First-principles data

hydroxylated α-cristobalite SiO2(101) (single silanols, 4.9 OH/nm²), band of the antisymmetric C-H stretch of CH3 bonded to two Al (the lower in wavenumber of 2 such; one mode per cell) at the reacting site after the step O-SiMe3* + Al2Me6 → O-Al2Me5* + SiMe4 (earlier: SiMe3(NMe2) binds at O-H and loses NMe2 as HNMe2), supercell cross-section 1.6 nm² by DFT (PBEsol) (remark: the product may have lower forms) -> mean bond length ⟨r⟩ of the stretching bonds 1.106 Å